Simulation summary

Q: What does PBEsol give for tetragonal Zr3MnPd4 (space group P4/mmm)?
A: The density is 9.502 g/cm³, the mean distance to the nearest neighbour is 2.763 Å, the lattice constant a is 3.330 Å, the lattice constant c is 11.89 Å and the mean distance from the Zr site to its first shell of neighbours is 2.923 Å.

Q: What does MACE-MPA-0 (machine-learned potential) give for monoclinic HfGeSi2O8 (space group Pm)?
A: The formation energy is -2.66 eV per atom.

Task: estimate the SevenNet-l3i5 (machine-learned potential) result for Sc2Zr2O7 (space group Fd-3m) (remark: without LO-TO splitting).
Answer: highest zone-center phonon 763 cm⁻¹

Task: estimate the HISS result for triclinic La4Pd3Rh (space group P-1) ((001)-plane biaxial strain: +2%).
Answer: density of states within about 0.4 eV of the Fermi level 0.560 states/eV per atom, energy relative to the unstrained cell 5.960 meV/atom and mean in-plane stress, positive in tension 1.799 GPa

Task: estimate the WC result for rhombohedral RuYF6 (space group R-3m).
Answer: density of states within about 0.2 eV of the Fermi level 0.816 states/eV per atom, spin polarisation near the Fermi level -99.95 % and largest spin moment on one atom 0.817 μB

Task: estimate the r2SCAN result for orthorhombic YBiO2Se (space group Cmcm) ((100)-plane biaxial strain: +2.4%).
Answer: hole mass (harmonic mean over directions) 0.636 m_e, energy relative to the unstrained cell 10.25 meV/atom and mean in-plane stress, positive in tension 3.658 GPa

Task: estimate the PBEsol result for rhombohedral RaPtCl6 (space group R-3m).
Answer: bulk modulus 24 GPa

Task: estimate the HSE06 result for MgHgMn2Te4 (space group R3m) (remark: not the ground state).
Answer: density 5.200 g/cm³, mean distance to the nearest neighbour 2.789 Å, lattice constant a 4.580 Å, lattice constant c 44.56 Å and mean distance from the Mn site to its 4 nearest neighbours 2.783 Å